Computed values

With r²SCAN with a full core hole, we obtain for an O atom (neighbours Zn at 2.06 Å (which has 4 O), In at 2.11 Å (5 O), In at 2.15 Å (5 O), In at 2.24 Å (6 O); 2.32 Å from the defect) at an O vacancy (charge +2; the missing O was bonded to 2 In, 1 Ga and 1 Zn; nearest metals In at 2.3 Å, In at 2.3 Å, Zn at 2.5 Å, Ga at 2.9 Å and Ga at 3.2 Å) in a-InGaZnO$_4$ (broadened by 1 eV, energy scale aligned to the experimental peak of ZnO) (remark: such values missed their lab check; a learned potential made the glass) an onset of the O K-edge absorption (where the cross-section reaches 0.25 Mb) of 531.94 eV, a centroid of the O K-edge absorption (over 528 to 548 eV) of 538.11 eV, a peak energy of the O K-edge absorption (1st of 2 peaks) of 533.3 eV and a peak energy of the O K-edge absorption (2nd of 2 peaks) of 537.9 eV. With B2GP-PLYP-D3(BJ)//ωB97X-D3(BJ), we obtain for the gas-phase dissociative electron attachment e⁻ + HfCp2(NH2)2 → HfCp(NH2)2 + Cp⁻ (remark: not checked against measurements) a thermochemical threshold energy at 0 K of 2.31 eV.